Crystal & Case & Functional & Remark & C 1s BE (vs. E_vac of the adsorbate-free surface, one-point calibration to experiment) [eV] \\
\hline
monoclinic HfO2(-111) hydroxylated to 2.3 bridged and 2.3 terminal OH groups/nm² & C atom (in C9H17N2Zr; bonded to 3 H and N; one of 4 alike) of the adsorbed product of the step O-H* + ZrCp(NMe2)3 → O-Zr(C5H5)(NMe2)2* + HNMe2, 0.76 nm⁻² coverage & HSE06 ΔSCF on r2SCAN+rVV10 geometries & its lab check passed, but had no case like this; the product may have lower forms & 290.29 \\
α-cristobalite SiO2 (101) with silanol number αOH = 4.9 nm⁻² (single silanols) & C atom (bonded to 3 H and In; one of 2 alike) of intact adsorbed InMe2(OiPr), 0.61 nm⁻² coverage & r2SCAN ΔSCF on r2SCAN+rVV10 geometries & its lab check passed, but had no case like this; at best metastable, as a reacted form is lower & 289.33 \\